{"compound": "Cs₂NaScH₆", "space_group": "No. 225", "method": "HSE06 hybrid DFT", "calculated band-gap energy [eV]": 4.21}
{"compound": "BeCd₄S₅", "space_group": "No. 82", "system": "at a pressure of 0.5 GPa", "method": "HSE06 hybrid DFT", "calculated band-gap energy [eV]": 2.62}
{"compound": "VIr", "space_group": "No. 123", "system": "keeping the VNi lattice", "method": "r2SCAN meta-GGA", "calculated band-gap energy [eV]": 0.00}
{"compound": "AlB2N3", "space_group": "P3m1", "system": "+2% biaxial strain in the (11-20) plane, other dimensions held", "method": "PBE0", "calculated band-gap energy [eV]": 5.02}
{"compound": "CaRhSi₃", "space_group": "No. 107", "method": "optB88-vdW", "calculated band-gap energy [eV]": 0.00}
{"compound": "Ti₃Co₂Ir₃", "space_group": "No. 189", "method": "r2SCAN+SOC", "calculated band-gap energy [eV]": 0.00}
{"compound": "ordered GaMo₀.₅W₀.₅O₄F", "space_group": "No. 115", "system": "uniaxially strained by +0.8% along [100]", "method": "rev-vdW-DF2", "calculated band-gap energy [eV]": 3.28}
{"compound": "PbHg₂ZnTe₄", "space_group": "No. 25", "method": "HSE06 hybrid DFT", "calculated band-gap energy [eV]": 0.73}